surface reaction HCHO* → CH$_2$* + O* over Ir(111) at a Me-amd coverage of 2.5 per nm², 1.61 nm² cell, Me-amd: N,N'-dimethylacetamidinate | harmonic transition-state theory on optB88-vdW//rev-vdW-DF2 (remark: the same calculation in rev-vdW-DF2 missed its lab check on clean surfaces' barriers; any barrier to entering the layer is left out) | log10 of the reaction probability per collision from the gas (300 °C, if the layer doesn't block it): -3.9
the reaction Ru(C6H6)(chd)* → Ru(C6H6)* + chd* on Ru(10-15) precovered with 5.9 CO per nm², 1.69 nm² cell, chd: 1,3-cyclohexadiene | harmonic transition-state theory on RPBE//rev-vdW-DF2 (remark: the barrier may be too high, as the path starts above the reactants' lowest state; any barrier to entering the layer is left out; DFT didn't follow the whole path; may be too fast, as any rise to the separated fragments isn't counted) | log10 of the reaction probability per collision from the gas (300 °C, if the layer doesn't block it): -25.2
the reaction Rh(acac)(CO)2* → Rh(CO)2* + acac* on Rh(211) precovered with 5.6 CH3 per nm², 1.78 nm² cell, acac: acetylacetonate | harmonic transition-state theory on RPBE//rev-vdW-DF2 (remark: may be too fast, as any rise to the separated fragments isn't counted) | log10 of the reaction probability per collision from the gas (300 °C, if the layer doesn't block it): -19.9
the reaction MoH2Cp2* → MoH2(cyclo[CCHCHCHCH])(Cp)* + H* on Mo(321) precovered with 10.8 NH per nm², 1.67 nm² cell | harmonic transition-state theory on r2SCAN+rVV10//rev-vdW-DF2 (remark: the same calculation in rev-vdW-DF2 missed its lab check on clean surfaces' barriers; may be too fast, as any rise to the separated fragments isn't counted) | log10 of the reaction probability per collision from the gas (300 °C, if the layer doesn't block it): -3.7